First-principles data

At the DFT (PBE) level, SnSi$_5$C$_6$ in P3m1 (+2% [0001] uniaxial strain) shows a ΔE vs. the undeformed cell of 6.428 meV atom⁻¹ and a uniaxial stress (tension positive) of 9.003 GPa.
At the PET-OMat-S (machine-learned potential) level, ordered InSb$_{0.5}$As$_{0.5}$ in Cm (Cm-type ordering) shows a ΔH$_f$ of -0.2 eV atom⁻¹.
According to r²SCAN+D3(BJ)-ATM, TaZrCN in P3m1 (+1.2% [1$\bar{1}$00] uniaxial strain) has a density of electronic states g(E) within roughly 0.2 eV on either side of the Fermi level of 0.680 states/eV per atom, an average band velocity magnitude at E$_F$ of 2.930 10⁵ m/s, a ΔE vs. the undeformed cell of 2.126 meV atom⁻¹ and a uniaxial stress (tension positive) of 4.936 GPa.
According to optB86b-vdW, NaLiS2 in P63/mmc has a hole conductivity effective mass (directional harmonic mean) of 0.954 m₀.
According to DFT-LDA, GaBAs$_2$ in R3m has an atomic volume of 18 Å³/atom.
According to r²SCAN+D3(BJ), ordered CuS$_{0.5}$Se$_{0.5}$ in P3m1 has a density of electronic states g(E) within roughly 0.4 eV on either side of the Fermi level of 0.328 states/eV per atom.
At the PET-MAD-S 1.6 (machine-learned potential) level, Ta$_2$NbWS$_8$ in P2/m shows an atomic volume of 19 Å³/atom.
According to rSCAN, LaTiNO2 in Pmma (at 15 GPa) has a calculated band gap of 1.1 eV.
According to vdW-DF-cx, TaSnPt2Te8 in P2/m (+1.5% biaxial strain in the (001) plane) has a density of electronic states g(E) within roughly 0.4 eV on either side of the Fermi level of 0.557 states/eV per atom.
According to DFT (PBE), ordered Cd$_{0.25}$Zn$_{0.75}$O in P3m1 has a ΔH$_f$ of -1.3 eV atom⁻¹.
At the DFT (PBEsol) level, ordered Sn$_{0.25}$Ge$_{0.25}$Si$_{0.5}$O$_2$ in Imm2 (under biaxial strain of +2% in the (001) plane) shows a lattice parameter a of 6.286 angstrom, a b-axis length of 6.441 angstrom, a cell length c of 5.697 angstrom, a theoretical density of 5.406 g cm⁻³, a mean nearest-neighbour (NN) spacing of 1.806 angstrom and a smallest first-neighbour distance of oxygen of 1.755 angstrom.
According to rigid-ion Morse (force field), ordered Sr$_{0.5}$Ca$_{0.5}$TiO$_3$ in I4mm (remark: doubtful) has an atomic volume of 12 Å³/atom.